DFT results

When Th3V4O16 in #4 is calculated with r2SCAN, the net magnetic moment is 0.00 μB per atom.